* amorphous In-Zn oxide (In:Zn = 1:3), Zn atom (bonded to 5 O at 1.97 to 2.29 Å), defect-free, quenched sample 7: LAK on r2SCAN geometries (remark: such values missed their lab check; a learned potential made the glass) ⁶⁷Zn NQCC (C_Q) -21.4 MHz
* amorphous phase of In-Ga-Zn-O with 1:1:4 cation stoichiometry, Zn atom (bonded to 3 O; to 4 O without the defect; 1.76 Å from the defect) at an O vacancy holding one H (charge -1; as H on metal; the missing O was bonded to 1 In and 2 Zn; nearest metals Zn at 1.6 Å, Zn at 1.8 Å, In at 1.8 Å, Zn at 2.8 Å and In at 2.9 Å): r2SCAN meta-GGA (remark: such values missed their lab check; a learned potential made the glass; metals trap two of the electrons, and in HSE06 such forms are almost never as stable as charge +1) ⁶⁷Zn NQCC (C_Q) 17.7 MHz, EFG asymmetry parameter η 0.31
* amorphous phase of In-Ga-Zn-O with 2:1:3 cation stoichiometry, Zn atom (bonded to 4 O; 3.79 Å from the defect) at an O vacancy (charge +2; the missing O was bonded to 3 In and 1 Zn; nearest metals In at 2.3 Å, In at 2.3 Å, In at 2.4 Å, Zn at 2.8 Å and Zn at 3.3 Å): HSE06 on r2SCAN geometries (remark: such values missed their lab check; a learned potential made the glass) ⁶⁷Zn NQCC (C_Q) 19.4 MHz
* non-crystalline In-Zn oxide of metal composition In:Zn = 1:5, Zn atom (bonded to 4 O; 3.31 Å from the defect) at an O vacancy (charge +2; the missing O was bonded to 4 Zn; nearest metals Zn at 1.7 Å, Zn at 2.4 Å, Zn at 2.7 Å, Zn at 2.9 Å and In at 3.1 Å): r2SCAN meta-GGA (remark: such values missed their lab check; a learned potential made the glass; includes a lasting rearrangement of the glass) ⁶⁷Zn NQCC (C_Q) -23.0 MHz, EFG asymmetry parameter η 0.83